Simulation summary

missing O atom near the SiO2-on-Si3N4 interface, layer: amorphous Si3N4, distance from interface 1: 0.2 Å, bonded atoms: 2 Si by r2SCAN (remark: one site in one model; shallow levels aren't counted; the carrier is trapped on other atoms nearby) => equilibrium charge state for EF = E_VBM of a-Si3N4 0.00 e, stable defect charge for the Fermi level at the bottom of the conduction band of amorphous Si3N4 -1 e
amorphous In-Ga-Zn oxide (In:Ga:Zn = 2:1:1), Zn atom (bonded to 4 O; 3.78 Å from the defect) at an O vacancy holding one H (charge +1; as H on metal; the missing O was bonded to 1 In, 1 Ga and 1 Zn; nearest metals Zn at 1.7 Å, In at 2.1 Å, Ga at 2.5 Å, Ga at 3.0 Å and Zn at 3.6 Å) by HSE06 on r2SCAN geometries (remark: such values missed their lab check; a learned potential made the glass; includes a lasting rearrangement of the glass) => ⁶⁷Zn quadrupole coupling C_Q (eQV_zz/h) -21.1 MHz
Mo (bcc) sigma-5 (310)[001] symmetric tilt boundary containing Re, most energetically favourable site, 1 impurity atom per 0.78 nm² by r2SCAN => shortest Re-Mo distance from the solute 2.53 angstrom, atoms-in-molecules (AIM) charge of the Re solute atom -0.74 e, atomic volume of the Re solute (Voronoi) 16.2 Å3
H-precovered GaN(0001), reaction H(g) + H* → H2(g) (abstraction by a radical) at a surface Ga atom, θ(H) = 3/4, in-plane cell area 1.05 nm² by r2SCAN+rVV10 (remark: not checked against measurements) => reaction energy from separated reactants to separated products -1.10 eV, energy of the adsorbed products relative to the separated reactants, before desorption -1.34 eV, energy needed to release the adsorbed product into the gas phase 0.24 eV
gas-phase dissociative ionization e⁻ + B(NHMe)3 → B(NHMe)2⁺ + NHMe + 2 e⁻ by r2SCAN-D4//ωB97X-D3(BJ) (remark: not checked against measurements) => thermochemical threshold Eth(0 K) 10.20 eV
F⁻-induced Ge–H bond scission in the SiGe model cluster Ge(SiH3)(OH)2–H in water, 3 additional explicit water molecules, 1 M etchant, associative mechanism by r2SCAN-D4/SMD//B3LYP-D4 (remark: this method missed its lab check) => reactant-complex free energy at 25 °C, referenced to the free reactants 15.8 kJ mol⁻¹, G(TS1) − G(separated reactants) for Ge–F formation at 25 °C 39.0 kJ mol⁻¹, relative Gibbs energy of intermediate 1 (adduct, 25 °C, separated reactants = 0) 31.6 kJ mol⁻¹, second-intermediate free energy referenced to the free reactants (bond broken, entering group bonded to the centre, 25 °C) 112.5 kJ mol⁻¹, ΔG of the product complex vs. separated reactants (25 °C) -3.7 kJ mol⁻¹
a-Ga-Zn-O (cation ratio Ga:Zn = 5:1), Ga atom (bonded to 4 O; 3.66 Å from the defect) at an O vacancy (charge 0; the missing O was bonded to 3 Ga; nearest metals Ga at 1.6 Å, Ga at 1.6 Å, Ga at 2.3 Å, Ga at 3.3 Å and Ga at 3.7 Å) by HSE06 on r2SCAN geometries (remark: such values missed their lab check; a learned potential made the glass; the sign means little, as η is near 1) => nuclear quadrupole coupling constant C_Q of ⁷¹Ga -16.7 MHz
amorphous SiO2 surface at a coverage of 4.1 OH per nm², Al atom (bonded to 2 C and Cl, and to O of the surface) of intact adsorbed AlMe2Cl, coverage = 0.69/nm2 by HSE06 ΔSCF on r2SCAN+rVV10 geometries (remark: not checked against measurements; one small patch, and a learned potential made the glass; the surface is metastable, as it has a lower form) => Al 2p3/2 binding energy shift relative to Al bonded to 2 C and Cl in gas-phase AlMe2Cl -1.62 eV
HfSiO4 in the amorphous state, reaction Si-O + H2O → Si-OH + H-O of one molecule with one Si-O bond, single typical site: bond length 1.62 Å, Si under attack with 4 O neighbors, departing O with 2 Si neighbors and a bond angle of 133° by PBE0-D3(BJ) on r2SCAN+rVV10 geometries (remark: barely checked against measurements; a learned potential made the glass; probably about 0.2 eV too low, to judge by coupled cluster on molecules; the search is unsure in glasses with a metal) => reaction barrier measured from the free molecule and the empty glass 1.49 eV, Ea (from the molecule's lowest state next to the bond) 1.86 eV
8-cation-layer α-Al2O3(0001) slab (corundum, R-3c) in vacuum, orientation given for a 4.8 × 4.8 × 13.0 Å bulk cell, each surface carrying 3 adsorbed H2O per 20 Å² by r2SCAN+rVV10 (remark: not checked against measurements) => surface stress f along the 4.75 Å cell axis (f > 0 for tension) -3.20 N/m, surface stress ⊥ 4.75 Å cell edge (+ tensile, − compressive) -1.68 N/m, magnitude of the surface stress fxy (x along the 4.75 Å cell edge) 0.42 N/m
interstitial H in amorphous In-Ga-Zn oxide (In:Ga:Zn = 3:2:1), 174-atom sample no. 1, Fermi level at the conduction band minimum, against ½H2 by HSE06 (remark: a learned potential made the glass; not checked against measurements; includes a lasting rearrangement of the glass) => most-stable-site formation energy (charge -1, OH plus two adjacent trapped electrons) -0.06 eV
low-density amorphous InGaZnO4 (4.75 g/cm³), Ga atom (bonded to 4 O; 3.28 Å from the defect) at interstitial H (charge +1; as a hydroxyl; nearest metals Ga at 2.4 Å, In at 2.7 Å, Ga at 3.3 Å, Zn at 3.5 Å and Ga at 3.7 Å) by HSE06 on r2SCAN geometries (remark: such values missed their lab check; a learned potential made the glass) => nuclear quadrupole coupling constant C_Q of ⁷¹Ga -9.2 MHz
CoPdP (cobalt palladium phosphide) (P4/nmm, No. 129), r2SCAN-optimized geometry by LAK => ballistic conductance per unit area across the (001) plane 0.224 ×10¹⁵ S/m², ballistic conductance per unit area across the (100) plane 0.237 ×10¹⁵ S/m², ballistic conductance per unit area across the (110) plane 0.221 ×10¹⁵ S/m², ballistic conductance per unit area across the (101) plane 0.237 ×10¹⁵ S/m², ballistic conductance per unit area across the (111) plane 0.223 ×10¹⁵ S/m²
wurtzite AlN (P63mc), B on N's site, charge -2, no free-carrier scattering, 1e20 defects/cm³, averaged over directions by HSE06 (partly with r2SCAN force constants) + T-matrix and Boltzmann transport (remark: the same calculation in r2SCAN missed its lab check on dopants that give free carriers; the change in the bonds probably reaches beyond the atoms calculated) => lattice thermal conductivity at room temperature with defect scattering from the mass difference only 338 W m-1 K-1
amorphous In-Ga-Zn oxide (In:Ga:Zn = 5:1:3), In atom (bonded to 6 O; 3.89 Å from the defect) at an O vacancy holding two H (charge 0; as two H on metals; the missing O was bonded to 2 In and 1 Zn; nearest metals In at 2.1 Å, In at 2.1 Å, Zn at 2.2 Å, In at 3.2 Å and Zn at 3.2 Å) by r2SCAN (remark: not checked against measurements; a learned potential made the glass; with the core hole its sign may differ) => initial-state ΔBE(In 1s) vs. the In mean in the defect-free film -0.23 eV, change in the atom's initial-state In 1s binding energy on introducing the defect -0.06 eV
otherwise H-covered 4H-SiC(000-1), reaction N2(g) → N2* (addition to dangling bonds; one N atom bonds to each site) at two neighbouring top atoms (bare C and bare C), slab model with a 0.98 nm² lateral cell by RPBE//r2SCAN+rVV10 (remark: r2SCAN+rVV10 missed its lab check on barriers; a spin crossing wasn't calculated; its electronic state is in doubt) => activation energy with respect to the adsorbed reactant 0.76 eV, ETS − E(separated reactants) 0.84 eV, activation energy of the reverse reaction starting from an intermediate 0.75 eV, energetic span δE, max(Ej − Ei) with state j after state i 0.84 eV
C adsorbed on Ni/Si-terminated NiSi(111), axes b < a < c, 1.3 C atoms/nm², most stable site by RPBE on rescaled rev-vdW-DF2 geometries (remark: the same calculation in rev-vdW-DF2 missed its lab check on pure metals) => formation energy of adsorbed carbon from CH4(g) with 2 H2(g) as byproduct (negative means exothermic) 2.21 eV
Ni(cyclo[CCHCHCHCH])(NO) adsorbed on Si-terminated NiSi2(111) by optB88-vdW//rev-vdW-DF2 (remark: the same calculation in rev-vdW-DF2 missed its lab check) => ΔEf (vs. Ni(s), CH4(g), NH3(g), H2O(g), H2(g)) 7.44 eV
interstitial O in amorphous In-Zn-O with an In/Zn atomic ratio of 1/5, at a site where it rests at charge 0 as a peroxide ion, with O bonded to Zn at 1.96 Å, Zn at 2.01 Å, Zn at 2.17 Å, and O bonded to Zn at 2.05 Å, In at 2.20 Å by HSE06 (relaxed in HSE06) (remark: a learned potential made the glass; not checked against measurements, and a related check on crystals missed; one site in one model) => (2−/0) level relative to the valence band maximum 1.41 eV
gas-phase dissociative ionization e⁻ + SnMeCl3 → SnMeCl2 + Cl⁺ + 2 e⁻ by r2SCAN-D4//ωB97X-D3(BJ) (remark: not checked against measurements) => thermochemical threshold Eth(0 K) 16.73 eV
free-standing 1T-ZrS2 monolayer with Cr at the Zr site by HSE06 (remark: the spin is unsure; may be a broken-symmetry spin state; a carrier spreads over the cell; such sites, shapes and spins missed their lab check) => overall spin moment when the charge is 0 2 μB
aqueous SiHF2-GeH3 + HF2⁻ reaction (Si–Ge cleavage, SiGe cluster model), 3 additional explicit water molecules, 1 M etchant, associative mechanism by r2SCAN-D4/SMD//B3LYP-D4 (remark: this method missed its lab check) => ΔG of the product complex vs. separated reactants (25 °C) -125.1 kJ mol⁻¹
Al-terminated θ-CuAl2(110) with one adsorbed Si atom per cell, cut with its top layer 1.35 Å above the next (Al) layer, termination variant 1, 163 Å² surface cell by LAK + Boltzmann transport (remark: the same calculation in r2SCAN missed its lab check on pure metals) => 1 - p (0 for a specular surface) 0.578, one surface's contribution to (ρ − ρ0)d in a thick film, averaged over all current directions 7.77 μΩ cm nm, thickness-normalized surface resistivity contribution, Δρ·t per surface, thick film, [001] current direction 7.21 μΩ cm nm, thickness-normalized surface resistivity contribution, Δρ·t per surface, thick film, [1-10] current direction 8.34 μΩ cm nm, σ_diff per defect 30.6 Å², excess ρ·t over the clean surface for a normalized defect density of 1 nm⁻² 4.11 μΩ cm nm
regular O site near the interface between amorphous In3GaZn2O8 and amorphous Al2O3 on top of it, 2.0 Å into the amorphous Al2O3 from interface 1, total charge +1, reaction: O-H → H on another O, sought towards the channel's middle by HSE06 + transition-state theory with a kT/h prefactor (remark: one path at one site in one model; not checked against measurements) => lg(kf/s⁻¹), ZPE-corrected, at 125 °C -8.7, lg(kf/s⁻¹), ZPE-corrected, at 400 °C 0.4, decadic logarithm of the ZPVE-corrected rate constant of the reverse reaction in s⁻¹ at 125 °C 1.2, decadic logarithm of the ZPVE-corrected rate constant of the reverse reaction in s⁻¹ at 400 °C 6.2
CH3CCH* dissociation to CH2CCH* + H* at the (110) surface of tungsten by harmonic transition-state theory on RPBE//rev-vdW-DF2 => log10 of the forward rate constant in s⁻¹ at 200 °C 5.8, log10 of the forward rate constant in s⁻¹ at 300 °C 7.1, log10 of the forward rate constant in s⁻¹ at 400 °C 7.9, log10(k_rev/s⁻¹) at 300 °C, per site at unit coverages 7.8, log10 γ at 300 °C, γ = reaction probability per gas-surface collision 0.0
adsorbed IrF3 on the Si-terminated (011) facet of IrSi (axes chosen so that b < a < c) by optB88-vdW//rev-vdW-DF2 (remark: the same calculation in rev-vdW-DF2 missed its lab check; some starts fell apart, so it may be short-lived) => adsorption energy ΔE_ads (exothermic negative) -5.06 eV, formation energy with Ir(s), HF(g) and H2(g) as reference states 0.16 eV
Ti(cyclo[CCHCHCHCH]) adsorbed on Si-terminated C54-TiSi2(111) precovered with 2.2 Ti(Cp) per nm², slab area 1.82 × 10⁻¹⁴ cm² per cell by RPBE//rev-vdW-DF2 (remark: the same calculation in rev-vdW-DF2 missed its lab check on clean surfaces; the clean surface's cell may differ in width) => change in E_ads with respect to the pristine surface (positive = less strongly bound) 1.42 eV
amorphous In-Zn oxide (In:Zn = 1:1), O atom (bonded to 3 In and 1 Zn; 3.27 Å from the defect) at an O vacancy (charge 0; the missing O was bonded to 1 In and 3 Zn; nearest metals In at 1.5 Å, Zn at 1.7 Å, Zn at 2.4 Å, Zn at 2.4 Å and In at 3.4 Å) by r2SCAN (remark: such values missed their lab check; a learned potential made the glass) => ¹⁷O QCC (C_Q) 1.94 MHz, quadrupolar asymmetry parameter ηQ 0.72
B4C (Cm, No. 8), interstitial Zn by r2SCAN => distance between Zn and its nearest neighbor B in the 0 charge state 1.93 angstrom, distance between Zn and its nearest neighbor B in the -2 charge state 1.95 angstrom
LaCl3(10-10), reaction La* + 3 Cl* + 2 PMe3(g) → La vacancy + LaCl3(PMe3)2(g) at a top La atom (originally bonded to 8 Cl), 1.96 nm² cell by RPBE//r2SCAN+rVV10 (remark: not checked against measurements) => overall reaction energy per removed atom 0.82 eV
antipolar Pbca phase of HfO2 with Gd substituted on 12.5% of the cation sites and 3.12% of the O sites vacant for charge compensation, no applied stress, one SQS realization with cell contents Hf28Gd4O62 by r2SCAN+rVV10 (remark: not checked against measurements; 4f levels left out) => computed Eg (counting any defect levels) 4.28 eV
Ru (Fm-3m), interstitial O at the intrinsic stacking fault on (111) by RPBE on rescaled r2SCAN geometries (VASP) (remark: not checked against measurements) => ΔE_seg, most favourable site in the fault, negative values favouring segregation 0.350 eV, minimum segregation energy among sites near the fault, negative if attractive 0.107 eV